First-principles data

Within GGA-PBE, RuCu2Al6 (Cmmm) is found to have a mean density of states in a window of roughly ±0.4 eV centred on E$_F$ of 0.448 states/eV per atom.
Within PBE+D3(BJ), a Sb atom occupying a Ge lattice site in Si$_2$CGe (P3m1) (1 out of 9) is found to have a mean density of states in a window of roughly ±0.4 eV centred on E$_F$ of 0.261 states/eV per atom.
A P atom occupying a S lattice site in shandite-type Pb$_2$Rh$_3$S$_2$ (1 out of 8) was studied in GGA-PBEsol, where its mean density of states in a window of roughly ±0.4 eV centred on E$_F$ equals 0.465 states/eV per atom.
Within DFT-LDA, a neutral C vacancy defect (next to 6 Hf) in TiHf$_3$C$_4$ (R-3m) (periodic cell with 32 atoms) is found to have a mean density of states in a window of roughly ±0.4 eV centred on E$_F$ of 0.191 states/eV per atom.
Pt substituting for Ni in CoNiSi4 (P4/mmm) (1 in 4) was studied in GGA-PBEsol, where its mean density of states in a window of roughly ±0.4 eV centred on E$_F$ equals 0.198 states/eV per atom.
C14 Laves phase Os$_2$Lu was studied in MS2, where its mean density of states in a window of roughly ±0.4 eV centred on E$_F$ equals 0.899 states/eV per atom.
Within GGA-PBE, PdCdLi$_2$ (Fm-3m) is found to have a mean density of states in a window of roughly ±0.4 eV centred on E$_F$ of 0.277 states/eV per atom.
Within r²SCAN, a neutral Al vacancy defect in Al$_2$Mg (P-3m1) (periodic cell with 27 atoms) is found to have a mean density of states in a window of roughly ±0.4 eV centred on E$_F$ of 0.358 states/eV per atom.